First-principles data

rubidium metaphosphate (space group No. 15) / r2SCAN, harmonic / lowest Γ-point optical phonon frequency (r2SCAN, negative if imaginary): 61 cm-1 / maximum Γ-point phonon frequency ω_max (r²SCAN, no non-analytic term correction): 1162 cm-1 / r2SCAN minimum phonon frequency ω_min over cell-doubling modes (< 0 if imaginary): 29 cm-1 / wavenumber of the largest imaginary mode at the r²SCAN level (written as negative, 0 if absent): 0 cm-1 / maximum phonon frequency (r2SCAN): 1210 cm-1 / phonon DOS centroid (r2SCAN): 441 cm-1
AgSbTeSe (space group No. 156) / r2SCAN+rVV10, harmonic / lowest Γ-point optical phonon frequency (r2SCAN, negative if imaginary): 62 cm-1 / maximum Γ-point phonon frequency ω_max (r²SCAN, no non-analytic term correction): 190 cm-1 / r2SCAN minimum phonon frequency ω_min over cell-doubling modes (< 0 if imaginary): -8 cm-1 / wavenumber of the largest imaginary mode at the r²SCAN level (written as negative, 0 if absent): -8 cm-1 / maximum phonon frequency (r2SCAN): 198 cm-1
Ca3TbAlTi3O12 (space group No. 7) / r2SCAN, harmonic / lowest Γ-point optical phonon frequency (r2SCAN, negative if imaginary): 88 cm-1 / maximum Γ-point phonon frequency ω_max (r²SCAN, no non-analytic term correction): 808 cm-1 / r2SCAN minimum phonon frequency ω_min over cell-doubling modes (< 0 if imaginary): 71 cm-1 / wavenumber of the largest imaginary mode at the r²SCAN level (written as negative, 0 if absent): 0 cm-1 / maximum phonon frequency (r2SCAN): 812 cm-1 / phonon DOS centroid (r2SCAN): 363 cm-1
LiBe3BO5 (space group No. 4) / r2SCAN, harmonic / lowest Γ-point optical phonon frequency (r2SCAN, negative if imaginary): 179 cm-1 / maximum Γ-point phonon frequency ω_max (r²SCAN, no non-analytic term correction): 1129 cm-1 / r2SCAN minimum phonon frequency ω_min over cell-doubling modes (< 0 if imaginary): 92 cm-1 / wavenumber of the largest imaginary mode at the r²SCAN level (written as negative, 0 if absent): 0 cm-1 / maximum phonon frequency (r2SCAN): 1167 cm-1 / phonon DOS centroid (r2SCAN): 628 cm-1
boron sulfide (space group No. 1) / r2SCAN, harmonic / lowest Γ-point optical phonon frequency (r2SCAN, negative if imaginary): 18 cm-1 / maximum Γ-point phonon frequency ω_max (r²SCAN, no non-analytic term correction): 1026 cm-1 / r2SCAN minimum phonon frequency ω_min over cell-doubling modes (< 0 if imaginary): 3 cm-1 / wavenumber of the largest imaginary mode at the r²SCAN level (written as negative, 0 if absent): 0 cm-1 / maximum phonon frequency (r2SCAN): 1032 cm-1 / phonon DOS centroid (r2SCAN): 426 cm-1
ZnCO3·5H2O (space group P-1) / r2SCAN+rVV10, harmonic / lowest Γ-point optical phonon frequency (r2SCAN, negative if imaginary): 54 cm-1 / maximum Γ-point phonon frequency ω_max (r²SCAN, no non-analytic term correction): 3702 cm-1 / r2SCAN minimum phonon frequency ω_min over cell-doubling modes (< 0 if imaginary): 35 cm-1 / wavenumber of the largest imaginary mode at the r²SCAN level (written as negative, 0 if absent): 0 cm-1 / maximum phonon frequency (r2SCAN): 3703 cm-1 / phonon DOS centroid (r2SCAN): 1076 cm-1
Cs5InTe4 (space group No. 23) / r2SCAN+rVV10, harmonic / lowest Γ-point optical phonon frequency (r2SCAN, negative if imaginary): 29 cm-1 / maximum Γ-point phonon frequency ω_max (r²SCAN, no non-analytic term correction): 159 cm-1 / r2SCAN minimum phonon frequency ω_min over cell-doubling modes (< 0 if imaginary): -9 cm-1 / wavenumber of the largest imaginary mode at the r²SCAN level (written as negative, 0 if absent): -9 cm-1 / maximum phonon frequency (r2SCAN): 168 cm-1
Rb2HgP (space group R-3m) / r2SCAN+rVV10, harmonic / lowest Γ-point optical phonon frequency (r2SCAN, negative if imaginary): 27 cm-1 / maximum Γ-point phonon frequency ω_max (r²SCAN, no non-analytic term correction): 322 cm-1 / r2SCAN minimum phonon frequency ω_min over cell-doubling modes (< 0 if imaginary): 13 cm-1 / wavenumber of the largest imaginary mode at the r²SCAN level (written as negative, 0 if absent): 0 cm-1 / maximum phonon frequency (r2SCAN): 351 cm-1 / phonon DOS centroid (r2SCAN): 93 cm-1